DFT-LDA run on WReS4, I substituting for S (site 3 of 4) in a sheet, 1 in 24 (remark: doubtful: a missing or small moment may come from starting with too little spin, or none) finished: theoretical widest gap in the density of states around E_F = 0.625 eV, theoretical HOMO-LUMO gap = 0.000 eV
HSE run on θ-CuGa2, (001) slab, t_film = 11.5 Å (remark: doubtful) finished: work function Φ = 4.74 eV
DD-RSH-CAM run on CaN4P2 (Cc, #9), Mo_P (site 2 of 2), on 1 of 8 sublattice sites finished: theoretical widest gap in the density of states around E_F = 2.948 eV, theoretical HOMO-LUMO gap = 2.948 eV, net spin magnetisation per cell = 1 μB
r2SCAN+D3(BJ)-ATM run on zeta-C3V4, (10-11) slab, t_film = 7.5 Å finished: DOS within ~0.2 eV of E_F = 0.499 states/eV per atom
r²SCAN run on GaIn6Sb7 (P1, #1), Li_i^{×}, 28-atom cell, μ_i = μ_i(pure element) (remark: doubtful: it includes the strain energy of another functional's geometry) finished: energy of formation = -0.29 eV
r2SCAN+rVV10 run on ordered Mg0.5Zn0.5S (Pmn21, #31), Al_Zn, on 1 of 16 sublattice sites finished: ΔE_sub = 1.30 eV
DFT-LDA run on Cd4S4SeZn (Imm2, #44), (010) slab, t_film = 8.1 Å finished: valence band maximum below the vacuum level = 5.92 eV
HSE run on S2Sn (Fd-3m, #227) finished: theoretical widest gap in the density of states around E_F = 2.170 eV, theoretical HOMO-LUMO gap = 2.170 eV [observed: S2Sn (2H, P-3m1): band gap = 2.2 eV (indirect)]
GGA-PBEsol run on Ge2Nb2Ti (P4/mbm, #127), (100) slab, t_film = 13.5 Å finished: specific surface energy = 2.62 J/m2
HSE run on MoN3Y (Cmcm, #63), S_N (3-fold site), 16.7% S doping finished: theoretical HOMO-LUMO gap = 0.000 eV
HISS run on NiAs-type CoS (P63/mmc, #194), (10-10) slab, t_film = 5.7 Å finished: work function Φ = 5.92 eV [observed: CoS (P63/mmc): work function = 4.21 eV (powder, UPS)]
HSE run on CdHg4S2Se3 (Imm2), (100) surface, 8.5 Å film finished: theoretical VBM–CBM gap = 1.50 eV
PBEsol+DMFT run on NiPdTaTe3 (P21/m, #11) finished: theoretical VBM–CBM gap = 0.00 eV
HSE12 run on Cd3HgS8Zn4 (Pm, #6) finished: theoretical widest gap in the density of states around E_F = 2.377 eV, theoretical HOMO-LUMO gap = 2.377 eV
PBEsol+SOC run on HfS2Se2V (Cm, #8), 2D sheet, layer number N = 1 finished: magnetic moment per atom = 0.18 μ_B/atom
r²SCAN run on TaIrRhZn (I-4m2), neutral Ta-on-Zn antisite, 32-atom cell finished: avg. 1NN radial relaxation around the defect (+ outward, − inward) = 0.022 angstrom, max. displacement of host atoms = 0.050 angstrom